Computed values

wurtzite AlSb in P63mc (-0.75% biaxial strain in the (0001) plane) was studied in DFT (r2SCAN), where its (0001) out-of-plane strain equals 0.325 %.